Simulation summary

compound	system	theory	remark	result
the reaction (CH3)3CNH2* → (CH3)3CNH* + H* on Mo(111)	-	r2SCAN+rVV10//rev-vdW-DF2	the same calculation in rev-vdW-DF2 missed its lab check	activation barrier from the adsorbed reactant 0.68 eV; energy of the transition state relative to the gas-phase reactant -0.85 eV
the reaction Ru(cymene)* → Ru* + cymene* on Ru(0001)	cymene: p-cymene	RPBE//rev-vdW-DF2	the saddle has no imaginary mode on a rigid slab	activation barrier from the adsorbed reactant 1.83 eV